{"compound": "LaAlB2O6", "space_group": "R-3", "method": "PBEsol", "hole mass (harmonic mean over directions) [m_e]": 2.566, "shear modulus (Hill average) [GPa]": 58.15, "Young's modulus (Hill average) [GPa]": 155.6, "elastic constant C11 [GPa]": 331.1, "elastic constant C12 [GPa]": 125.0}
{"compound": "Sr2HfS4", "space_group": "I4/mmm", "method": "GLLB-SC", "hole mass (harmonic mean over directions) [m_e]": 0.926}
{"compound": "Cd4Zn2SeS3Te2", "space_group": "C2", "method": "SCAN+rVV10", "remark": "doubtful", "hole mass (harmonic mean over directions) [m_e]": 0.592}
{"compound": "Ca4TiSiO8", "space_group": "Cmmm", "method": "r2SCAN", "remark": "doubtful", "hole mass (harmonic mean over directions) [m_e]": 1.394}
{"compound": "CdMn2SnO6", "space_group": "R3", "method": "HSE06", "hole mass (harmonic mean over directions) [m_e]": 1.139, "largest spin moment on one atom [μB]": 4.337}
{"compound": "Zn2Cd3SSe4", "space_group": "Imm2", "method": "WC", "hole mass (harmonic mean over directions) [m_e]": 0.187}
{"compound": "GaAl2SbAs2", "space_group": "Imm2", "method": "MVS", "remark": "doubtful", "hole mass (harmonic mean over directions) [m_e]": 0.272}
{"compound": "CaLa2SnO6", "space_group": "R3", "method": "r2SCAN", "hole mass (harmonic mean over directions) [m_e]": 1.433}
{"compound": "CsRb2Au3As2", "space_group": "R-3m", "method": "LDA", "hole mass (harmonic mean over directions) [m_e]": 0.285}
{"compound": "Rb2Ga2Br5Cl", "space_group": "P1", "method": "LDA", "remark": "doubtful", "hole mass (harmonic mean over directions) [m_e]": 1.878}
{"compound": "Na3Ag3As2", "space_group": "R-3m", "method": "MS1", "hole mass (harmonic mean over directions) [m_e]": 0.243}
{"compound": "BiAlO2S", "space_group": "P4mm", "method": "BEEF-vdW", "hole mass (harmonic mean over directions) [m_e]": 0.635, "shear modulus (Hill average) [GPa]": 51.04, "Young's modulus (Hill average) [GPa]": 131.9, "elastic constant C11 [GPa]": 190.8, "elastic constant C12 [GPa]": 114.8}